Computed values

Q: What does r2SCAN give for In3RhNi2Y3 in P-62m?
A: The mean interband ε2 from 800 to 2500 nm is 32.

Task: estimate the r2SCAN result for Pt2PdCaB in P4/mmm.
Answer: mean interband ε2 from 800 to 2500 nm 24